When YMnSi (space group Pnma) is calculated with GGA-PBEsol, the density of states within about 0.4 eV of the Fermi level is 0.833 states/eV per atom and the largest spin moment on one atom is 2.748 μB.
When the point defect Hg_Au in Sr2AuGa4Ge3 (space group P-4m2) (1 in 4) is calculated with HSEsol, the density of states within about 0.4 eV of the Fermi level is 0.263 states/eV per atom.
When the neutral point defect Va_Ni in Fe3PtNi4 (space group Pmmm) (32-atom cell) is calculated with r²SCAN, the density of states within about 0.4 eV of the Fermi level is 0.716 states/eV per atom, the spin polarisation near the Fermi level is -57.88 %, the net spin moment of the cell is 48.23 μB and the largest spin moment on one atom is 3.236 μB.
When a neutral Ba vacancy (next to 7 Zn) in Ba4AgZn3 (space group Pmm2) (32-atom cell) is calculated with r2SCAN+SOC, the density of states within about 0.4 eV of the Fermi level is 0.910 states/eV per atom.
We ran LDA on the neutral point defect Sr_i in SrRh6SbAs3 (space group P-6m2) (33-atom cell) and found that its density of states within about 0.4 eV of the Fermi level is 0.485 states/eV per atom.
When Ca3AuIn3Si2 (space group P-62m) is calculated with r²SCAN, the density of states within about 0.4 eV of the Fermi level is 0.197 states/eV per atom.
We ran r²SCAN on Zn substituting for Ga in Ti4GaC2S (space group P-6m2) (1 in 4) and found that its density of states within about 0.4 eV of the Fermi level is 0.356 states/eV per atom.
When a neutral Sb-on-Ga antisite in GaBAsSb (space group Pmm2) (32-atom cell) is calculated with r²SCAN, the density of states within about 0.4 eV of the Fermi level is 0.163 states/eV per atom.